Compound & Case & Theory & Remark & Initial-state oxygen 1s core-electron binding energy minus its mean value in the film without defects [eV] & Initial-state O 1s core-level binding energy shift relative to the same atom in the defect-free structure [eV] \\
\hline
amorphous InGaZnO4 (cooled at 3 K/ps) & O atom (bonded to 4 In; to 4 In and 1 Zn without the defect; 2.63 Å from the defect) at an O vacancy holding two H (charge 0; as two H on metals; the missing O was bonded to 2 In and 1 Ga; nearest metals Ga at 1.9 Å, In at 2.0 Å, In at 2.5 Å, Zn at 3.1 Å and Ga at 3.4 Å) & r2SCAN & not checked against measurements; a learned potential made the glass; with the core hole its sign may differ & 0.14 & 0.07 \\
amorphous In-Ga-Zn oxide (In:Ga:Zn = 3:1:2) & O atom (bonded to 3 Ga; 2.92 Å from the defect) at an O vacancy (charge 0; the missing O was bonded to 2 In, 1 Ga and 1 Zn; nearest metals Ga at 1.5 Å, In at 1.9 Å, Zn at 2.0 Å, In at 2.6 Å and Ga at 3.0 Å) & r2SCAN & not checked against measurements; a learned potential made the glass; with the core hole its sign may differ & 0.22 & -0.12 \\